First-principles data

crystal	symmetry	theory	remark	formation energy [eV/atom]	expt.
Sc6ZrTa	Pmm2, no. 25	hybrid DFT (HSE06)	doubtful: it includes the strain energy of another functional's geometry	0.0	-
Ti3Pb	Cmcm, no. 63	BEEF-vdW	doubtful: it includes the strain energy of another functional's geometry	0.0	-
Sc2PdCu	Fm-3m, no. 225	optB86b-vdW	-	-0.6	-
ZrTaSn2Se8	P2/m, no. 10	PET-OMat-S (machine-learned potential)	doubtful: it includes the strain energy of another functional's geometry	-0.7	-
Pt3CoGe4	Pm, no. 6	PET-OMat-S (machine-learned potential)	-	-0.4	-
NpFe2	Fd-3m, no. 227	MACE-MPA-0 (machine-learned potential)	-	0.0	-
Ca2MgSi2O7	P-421m	hybrid DFT (HSE06)	doubtful: it includes the strain energy of another functional's geometry	-3.1	formation enthalpy = -3865.6 kJ/mol, or -3.3387 eV/atom (akermanite, 298 K, calorimetry)
BaAu3Ge	I4mm, no. 107	optB88-vdW	doubtful: it includes the strain energy of another functional's geometry	-0.6	-
LiCo3C	Pm-3m, no. 221	DFT (LDA)	doubtful: it includes the strain energy of another functional's geometry	0.0	-
Cr5Fe3	Cmmm, no. 65	DFT-PBEsol	-	0.1	-
Hf4NbCN4	R3m, no. 160	MACE-MPA-0 (machine-learned potential)	-	-1.5	-
Co2PtPdNi4	Pmm2, no. 25	DFT-PBEsol	-	0.0	-
VNb2WSe8	Pmm2	DFT (LDA)	doubtful: it includes the strain energy of another functional's geometry	-0.7	-
Sr2LaFe3O9	P-3m1, no. 164	TM	doubtful: it includes the strain energy of another functional's geometry	-2.3	-
Cr4CN	I-4m2, no. 119	MACE-MPA-0 (machine-learned potential)	-	-0.2	-
Ta3Au3Zn3Al2Ga	P-1	optB88-vdW	doubtful: it includes the strain energy of another functional's geometry	-0.2	-